Computed values

1. La3Pd2PtIn3 in P-62m, No. 189: r²SCAN K_0 84 GPa
2. Sr4Pd5PtP6 in Immm: r²SCAN K_0 102 GPa
3. Pd2ZnIn2 in P-3m1, No. 164: r²SCAN K_0 112 GPa
4. RbMg4Mn6O15 in Im-3m, No. 229: r2SCAN+U K_0 127 GPa
5. LaAl in Pbcm, No. 57: r²SCAN K_0 55 GPa
6. huntite-type YGa3(BO3)4: r²SCAN K_0 196 GPa
7. SrZn2Al5 in Immm, No. 71: r²SCAN K_0 66 GPa
8. Ni9Ga2S2 in I-4m2: r²SCAN K_0 167 GPa
9. beta′-MgAg: r²SCAN K_0 71 GPa [measured: bulk modulus = 68.6 GPa (beta', single crystal, 77 K, from single-crystal elastic constants)]
10. Cu2GaAlTe4 in I-4, No. 82: r2SCAN+rVV10 K_0 58 GPa
11. La2Mg6Ge3 in P-62m, No. 189: r²SCAN K_0 56 GPa
12. Ag2Al2Te3S in C2, No. 5: r2SCAN+rVV10 K_0 52 GPa
13. Sr2PtSi3 in Fmmm, No. 69: r²SCAN K_0 74 GPa
14. Sr5Sb3 in P63/mcm, No. 193: r2SCAN+rVV10 K_0 34 GPa
15. Sr4CaZn in P4/mmm, No. 123: r²SCAN K_0 16 GPa
16. Pd2AgSn2 in P-3m1: r²SCAN K_0 107 GPa